First-principles data

With DFT-r2SCAN, we obtain for Sc2Rh2In (Immm, orthorhombic) an EFG tensor eigenvalue V_zz for Sc of -2.19 ×10²¹ V/m², a Sc quadrupolar asymmetry parameter η_Q of 0.01, an absolute value of the nuclear quadrupole coupling constant of scandium of 11.6 MHz, a maximum scandium nuclear quadrupole resonance (NQR) frequency of 2.49 MHz, an EFG tensor eigenvalue V_zz for Rh of 13.1 ×10²¹ V/m² and a Rh quadrupolar asymmetry parameter η_Q of 0.67. With DFT-r2SCAN, we obtain for Hf2PdZn16 (R3m, rhombohedral) a ρλ product along the least favorable axis of 19.3 ×10⁻¹⁶ Ω m². Calculations on NbCo2B2 (P21/m, monoclinic) with DFT-r2SCAN yield an ε_2^inter(0.5 eV) of 55, an ε_2^inter(0.75 eV) of 35, an ε_2^inter(1 eV) of 35, an ε_2^inter(1.25 eV) of 43, an ε_2^inter(1.5 eV) of 36 and an ε_2^inter(2 eV) of 26. With r²SCAN+U, we obtain for K2CoNpO6 (I4/mmm, tetragonal) an EFG tensor eigenvalue V_zz for K of 0.139 ×10²¹ V/m², a K quadrupolar asymmetry parameter η_Q of 0.17, an absolute value of the nuclear quadrupole coupling constant of potassium of 0.203 MHz, a maximum potassium nuclear quadrupole resonance (NQR) frequency of 0.102 MHz, an EFG tensor eigenvalue V_zz for Co of -4.23 ×10²¹ V/m² and a Co quadrupolar asymmetry parameter η_Q of 0.29.